crystal & space group & functional & remark & formation energy per atom [eV/atom] \\
\hline
Mg-Y-Cu-Zn compound MgYCuZn & F-43m, no. 216 & DFT-r2SCAN & - & -0.28 \\
Ba-Ni-Li compound Ba2NiLi & R3m, no. 160 & PET-OMat-S (machine-learned potential) & - & 0.04 \\
Y-Ti-Al compound YTi2Al9 & P-3m1, no. 164 & PET-OMAD-S (machine-learned potential) & - & -0.38 \\
Ca4As2HBr & R-3m, no. 166 & DFT-PBEsol & - & -1.22 \\
yttrium molybdenum silicide YMoSi & P4/nmm, no. 129 & SevenNet-l3i5 (machine-learned potential) & - & -0.66 \\
KCaSb & P4/nmm & AM05 & - & -0.83 \\
Zr-Ir-Cu compound Zr4IrCu & Cmmm, no. 65 & rev-vdW-DF2 & - & -0.42 \\
LaYSe3 & Fdd2 & PET-OMAD-S (machine-learned potential) & - & -1.84 \\
La-Sc-Ni-Al compound LaScNi2Al2 & P-3m1, no. 164 & DFT (LDA) & - & -0.51 \\
CaPb4Se4S & I4/m, no. 87 & DFT-r2SCAN & - & -1.01 \\
MoSi2C3 & P3m1, no. 156 & DFT-r2SCAN & - & 0.04 \\
In-Sc-Cu compound InScCu4 & F-43m, no. 216 & SCAN & doubtful: it includes the strain energy of another functional's geometry & -0.33 \\
Sn5Ge2Si3 & Imm2 & DFT-PBEsol & - & 0.12 \\
cesium silver fluoride CsAgF2 & R-3m, no. 166 & RPA@r²SCAN & - & -1.91 \\
AgHg2AlSe4 & I-42m & SOGGA & - & -0.34 \\
nickel aluminum antimonide NiAlSb & F-43m, no. 216 & DFT-HSE06 & - & -0.43 \\
indium titanium hydride In2TiH6 & C2/m, no. 12 & DFT (LDA) & doubtful: it includes the strain energy of another functional's geometry & 0.07 \\
NiAsSe & Pmn21 & DFT-HSE06 & - & -0.32 \\
Ba2Pt2SnSbGe4 & Amm2, no. 38 & r²SCAN+rVV10 & - & -0.71 \\
LaCu2SiAs & I4mm, no. 107 & DFT-PBEsol & - & -0.65 \\
PbSi6C2Ge5 & R3m, no. 160 & DFT-PBEsol & - & 0.33 \\
strontium copper gold oxide Sr2CuAuO4 & P4/mmm, no. 123 & mBEEF & doubtful: the cell isn't fully relaxed & -1.81 \\
HfTiNbIn & P4mm & DFT-r2SCAN & - & -0.18 \\
palladium germanide PdGe2 & Pnnm, no. 58 & DFT-r2SCAN & - & -0.18 \\